Simulation summary

RbAuCl2 (R-3m) by r²SCAN+rVV10 => electron band mass 0.75 m0
ordered NaMg0.5Cd0.5Cl3 (R3) by DFT (r2SCAN) => electron band mass 0.54 m0
Mn3O6Rb (C2/m) by r²SCAN+U => electron band mass 2.80 m0
2H-AlN by DFT (r2SCAN) => electron band mass 0.32 m0